Computed values

compound & case & functional & result \\
\hline
gaseous Si(NH2)3(N(CH3)2) & - & ωB97X-D3(BJ) & dipole moment 0.53 D \\
an isolated pair of neutral Pd and Xe atoms & lowest electronic state found, positive if the Xe end is positive & scalar-relativistic r2SCAN & electric dipole moment at an internuclear distance of 2.4 Å -0.04 D \\
gaseous InMe3(OMe2) & - & PBE0-D3(BJ) & dipole moment 3.16 D; HOMO level -6.55 eV; calculated ε$_{LUMO}$ − ε$_{HOMO}$ 6.16 eV; ZPE 491.4 kJ mol⁻¹; S°(298 K) 496 J/(mol K); harmonic wavenumber of the strongest infrared band 718 cm^-1 \\
gaseous Zr(CH2Ph)(NMe2)3 & - & PBE0-D3(BJ) & dipole moment 2.32 D; HOMO level -5.45 eV; calculated ε$_{LUMO}$ − ε$_{HOMO}$ 5.10 eV; ZPE 948.7 kJ mol⁻¹; S°(298 K) 650 J/(mol K); harmonic wavenumber of the strongest infrared band 980 cm^-1 \\
gaseous Sn(C10H18P2) (C10H18P2 has SMILES CC(C)(C)C1=PC(C(C)(C)C)=P1) & from the crystal with space group C2/c, 2 formula units per primitive cell & rev-vdW-DF2 & dipole moment 0.60 D; lowest vibrational frequency in the harmonic approximation 36 cm^-1; mean distance between bonded tin and phosphorus atoms 2.628 angstrom; mean distance between bonded tin and carbon atoms 2.433 angstrom \\
gaseous Ge(SiMe3)Cl3 & name: trichloro(trimethylsilyl)germane & ωB97M-V without VV10//ωB97X-D3(BJ) & dipole moment 4.78 D \\
pair of neutral Cu and Rb atoms in vacuum & lowest electronic state located, positive if the negative end points away from Rb & scalar-relativistic r2SCAN & electric dipole moment at an internuclear distance of 1.2 Å 5.16 D; electric dipole moment at an internuclear distance of 1.3 Å 5.48 D; electric dipole moment at an internuclear distance of 1.4 Å 5.71 D; electric dipole moment at an internuclear distance of 1.5 Å 5.87 D; electric dipole moment at an internuclear distance of 1.6 Å 5.98 D; electric dipole moment at an internuclear distance of 1.8 Å 6.19 D \\
gaseous SeOBr & name: bromooxoselenium & ωB97M-V without VV10//ωB97X-D3(BJ) & dipole moment 2.31 D \\
gaseous SiH3(OiPr) & name: isopropoxysilane & ωB97M-V without VV10//ωB97X-D3(BJ) & dipole moment 1.27 D \\
pair of neutral B and Ge atoms in vacuum & lowest electronic state located, positive if the negative end points away from Ge & scalar-relativistic r2SCAN & electric dipole moment at an internuclear distance of 0.35 Å 3.35 D; electric dipole moment at an internuclear distance of 0.4 Å 2.14 D; electric dipole moment at an internuclear distance of 0.45 Å 0.66 D; electric dipole moment at an internuclear distance of 0.5 Å 0.55 D; electric dipole moment at an internuclear distance of 0.6 Å 0.75 D; electric dipole moment at an internuclear distance of 0.7 Å 0.91 D \\
gaseous [Ti(NHMe)4]2 & - & PBE0-D3(BJ) & dipole moment 1.42 D; HOMO level -5.86 eV; calculated ε$_{LUMO}$ − ε$_{HOMO}$ 4.69 eV; ZPE 1141.0 kJ mol⁻¹; S°(298 K) 776 J/(mol K); harmonic wavenumber of the strongest infrared band 2977 cm^-1 \\
gaseous Ir(O2CH)2 & name: bis(formato)iridium & ωB97M-V without VV10//ωB97X-D3(BJ) & dipole moment 0.00 D \\